{"compound": "MoTi", "space_group": "Cmmm, #65", "system": "(010) surface plane, 6.9 Å film", "method": "GGA-PBEsol", "mean density of states in a window of roughly ±0.2 eV centred on EF [states/eV per atom]": 1.178}
{"compound": "AgCu2Sn", "space_group": "P21/m", "system": "(100) surface, 10.0 Å film", "method": "PBE+D3(BJ)", "mean density of states in a window of roughly ±0.2 eV centred on EF [states/eV per atom]": 0.349}
{"compound": "rock-salt titanium nitride", "system": "(001) surface plane, 14.9 Å film", "method": "GGA-PBE", "mean density of states in a window of roughly ±0.2 eV centred on EF [states/eV per atom]": 0.472}
{"compound": "B2 NiAl", "space_group": "Pm-3m", "system": "(110) surface, 18.4 Å film", "method": "LDA", "mean density of states in a window of roughly ±0.2 eV centred on EF [states/eV per atom]": 0.466}
{"compound": "AuAg", "space_group": "R-3m", "method": "GGA-PBE", "mean density of states in a window of roughly ±0.2 eV centred on EF [states/eV per atom]": 0.279, "avg. Fermi velocity vF [10⁵ m/s]": 13.39}
{"compound": "strontium subnitride", "space_group": "R-3m, #166", "system": "(11-20) surface plane, 9.5 Å film", "method": "GGA-PBEsol", "mean density of states in a window of roughly ±0.2 eV centred on EF [states/eV per atom]": 0.400}
{"compound": "Ni2CoFe5", "space_group": "Cmm2, #35", "method": "r²SCAN", "mean density of states in a window of roughly ±0.2 eV centred on EF [states/eV per atom]": 0.635, "spin polarization P close to the Fermi level [%]": -55.75, "largest on-site spin moment [μB]": 2.872}
{"compound": "Ta", "space_group": "Im-3m", "system": "(111) surface, 4.7 Å film", "method": "GGA-PBEsol", "mean density of states in a window of roughly ±0.2 eV centred on EF [states/eV per atom]": 0.976}
{"compound": "indium", "space_group": "Im-3m, #229", "system": "(001) surface plane, 5.6 Å film", "method": "LDA+SOC", "mean density of states in a window of roughly ±0.2 eV centred on EF [states/eV per atom]": 0.610}
{"compound": "NbTiC2", "space_group": "R-3m, #166", "system": "(11-20) surface plane, 9.3 Å film", "method": "GGA-PBEsol", "mean density of states in a window of roughly ±0.2 eV centred on EF [states/eV per atom]": 0.361}
{"compound": "niobium carbide", "space_group": "P6_3/mmc, #194", "system": "(11-20) surface plane, 7.8 Å film", "method": "GGA-PBEsol", "mean density of states in a window of roughly ±0.2 eV centred on EF [states/eV per atom]": 0.425}
{"compound": "aluminum arsenide", "system": "(001)-oriented slab, about 8 Å thick, with Ga for the outermost Al", "method": "PW91", "mean density of states in a window of roughly ±0.2 eV centred on EF [states/eV per atom]": 0.445}
{"compound": "molybdenum mononitride", "space_group": "P6_3/mmc, #194", "system": "(10-10) surface plane, 4.9 Å film", "method": "r2SCAN+D3(BJ)-ATM", "mean density of states in a window of roughly ±0.2 eV centred on EF [states/eV per atom]": 0.447}
{"compound": "ε-Ag3Sn", "space_group": "Pmmn", "system": "(100) surface, 9.6 Å film", "method": "GGA-PBE", "mean density of states in a window of roughly ±0.2 eV centred on EF [states/eV per atom]": 0.271}
{"compound": "WMoSi4", "space_group": "C2/m", "system": "(100) surface, 7.9 Å film", "method": "GGA-PBEsol", "mean density of states in a window of roughly ±0.2 eV centred on EF [states/eV per atom]": 0.557}
{"compound": "NbTiO4", "space_group": "I-4m2, #119", "method": "GGA-PBEsol", "mean density of states in a window of roughly ±0.2 eV centred on EF [states/eV per atom]": 0.584, "spin polarization P close to the Fermi level [%]": 53.35, "largest on-site spin moment [μB]": 0.296}
{"compound": "Sn2AuPd", "space_group": "P-3m1, #164", "system": "(10-10) surface plane, 11.0 Å film", "method": "r²SCAN", "remark": "doubtful: the k-mesh, or the interpolation on it, may be too coarse", "mean density of states in a window of roughly ±0.2 eV centred on EF [states/eV per atom]": 0.497}
{"compound": "In4CuAg", "space_group": "I422, #97", "method": "PBE+D3(BJ)", "mean density of states in a window of roughly ±0.2 eV centred on EF [states/eV per atom]": 0.408}
{"compound": "Bi2Pt2ScLu", "space_group": "R3m, #160", "method": "r²SCAN", "remark": "doubtful", "mean density of states in a window of roughly ±0.2 eV centred on EF [states/eV per atom]": 0.042}
{"compound": "Ru2YSi2", "space_group": "I4/mmm, #139", "system": "(100) surface plane, 4.1 Å film", "method": "r²SCAN", "mean density of states in a window of roughly ±0.2 eV centred on EF [states/eV per atom]": 0.918}
{"compound": "manganese disulfide", "space_group": "Pa-3, #205", "system": "(001) surface plane, 10.9 Å film", "method": "GGA-PBEsol", "mean density of states in a window of roughly ±0.2 eV centred on EF [states/eV per atom]": 0.767, "spin polarization P close to the Fermi level [%]": -54.37, "largest on-site spin moment [μB]": 2.762}
{"compound": "tetragonal iron telluride", "system": "2D form, 3 layers", "method": "GGA-PBE", "mean density of states in a window of roughly ±0.2 eV centred on EF [states/eV per atom]": 0.649, "spin polarization P close to the Fermi level [%]": 10.80, "largest on-site spin moment [μB]": 1.979}
{"compound": "Ga2La", "space_group": "P6/mmm, #191", "system": "(11-20) surface plane, 10.7 Å film", "method": "GGA-PBEsol", "mean density of states in a window of roughly ±0.2 eV centred on EF [states/eV per atom]": 0.877}
{"compound": "RuO2", "system": "(100) film, about 11 Å thick, with Se for the outermost O", "method": "GGA-PBEsol", "mean density of states in a window of roughly ±0.2 eV centred on EF [states/eV per atom]": 0.502}
{"compound": "hcp copper", "system": "(0001) surface plane, 4.1 Å film", "method": "GGA-PBEsol", "mean density of states in a window of roughly ±0.2 eV centred on EF [states/eV per atom]": 0.343}
{"compound": "MnP-type platinum silicide", "system": "(010) surface plane, 10.8 Å film", "method": "GGA-PBEsol", "mean density of states in a window of roughly ±0.2 eV centred on EF [states/eV per atom]": 0.321}
{"compound": "B31 nickel monosilicide", "system": "(001) surface plane, 8.4 Å film", "method": "GGA-PBE", "mean density of states in a window of roughly ±0.2 eV centred on EF [states/eV per atom]": 0.524}
{"compound": "CdI2-type platinum diselenide", "system": "2D form, 4 layers", "method": "LDA", "remark": "doubtful", "mean density of states in a window of roughly ±0.2 eV centred on EF [states/eV per atom]": 0.209}
{"compound": "CuRh", "space_group": "P-6m2, #187", "method": "GGA-PBEsol", "mean density of states in a window of roughly ±0.2 eV centred on EF [states/eV per atom]": 1.402, "avg. Fermi velocity vF [10⁵ m/s]": 2.814}
{"compound": "RhLi4H4", "space_group": "I4/m, #87", "method": "PBE+rVV10L", "mean density of states in a window of roughly ±0.2 eV centred on EF [states/eV per atom]": 0.136}
{"compound": "4H-Ag", "space_group": "P63/mmc", "system": "(0001) surface, 16.3 Å film", "method": "LDA", "remark": "doubtful: the k-mesh, or the interpolation on it, may be too coarse", "mean density of states in a window of roughly ±0.2 eV centred on EF [states/eV per atom]": 0.292}
{"compound": "Hf3CN2", "space_group": "P-3m1, #164", "system": "(10-10) surface plane, 5.5 Å film", "method": "GGA-PBE", "mean density of states in a window of roughly ±0.2 eV centred on EF [states/eV per atom]": 0.492}